Si2N2O (disilicon dinitride oxide) in Cmc21, oxygen-site fluorine neighboring oxygen-site fluorine, charge -1, spin 1/2, about Cs symmetry, nucleus: N with 3 Si at 1.71 to 1.80 Å, 1.8 Å from the atom with the most spin, mean of 2 alike by r²SCAN on HSE06 geometries (remark: this charge is never the stable one; in a test radical the isotropic part was over 25% off the all-electron value) -> isotropic ¹⁴N hyperfine coupling a 21.0 MHz, axial ¹⁴N hyperfine coupling b (A∥ = a + 2b) 2.24 MHz
AlN (aluminum nitride), aluminum-site lithium, charge -1, spin 1/2, about C3v symmetry, nucleus: N with 3 Al at 1.82 to 1.85 Å and 1 Li at 1.95 Å, 3.34 Å from the atom with the most spin, mean of 3 alike by r²SCAN on HSE06 geometries (remark: in a test radical the isotropic part was over 25% off the all-electron value) -> isotropic ¹⁴N hyperfine coupling a 4.04 MHz, axial ¹⁴N hyperfine coupling b (A∥ = a + 2b) 2.49 MHz
GaN (gallium nitride), gallium-site iron neighboring gallium-site silicon, charge +1, spin 5/2, about C1 symmetry, nucleus: N with 3 Ga at 1.94 to 1.96 Å and 1 Fe at 1.96 Å, 1.96 Å from the atom with the most spin by DD-PBE0 on HSE06 geometries -> isotropic ¹⁴N hyperfine coupling a 5.06 MHz, axial ¹⁴N hyperfine coupling b (A∥ = a + 2b) 1.02 MHz, quadrupole coupling eQVzz/h of ¹⁴N -0.72 MHz, net spin on the atom (in its Voronoi cell) 0.185 electrons
c-boron nitride, boron-site carbon neighboring boron-site magnesium, charge +1, spin 1/2, about Cs symmetry, nucleus: N with 4 B at 1.55 to 1.57 Å, 2.33 Å from the atom with the most spin by HSE06 -> isotropic ¹⁴N hyperfine coupling a 5.29 MHz, axial ¹⁴N hyperfine coupling b (A∥ = a + 2b) 4.53 MHz, quadrupole coupling eQVzz/h of ¹⁴N 0.59 MHz, field-gradient asymmetry η 0.15, net spin on the atom (in its Voronoi cell) 0.070 electrons, net s spin on the atom (in its PAW sphere) 0.003 electrons